* Hf8CN4 (R-3m), (01-12) surface: r2SCAN specific surface energy 1.81 J/m^2
* RhPdAuIn2 (Amm2), (115) surface: r2SCAN+rVV10 specific surface energy 1.25 J/m^2
* monoclinic O2Ti (C2/m), (001) surface plane: r2SCAN specific surface energy 0.44 J/m^2; vs experiment: O2Ti (rutile, P42/mnm): mean surface energy = 2.2 J/m² (anhydrous surface)
* tetragonal Mo2O8Th (P4/nnc), (101) surface plane: r2SCAN specific surface energy 0.33 J/m^2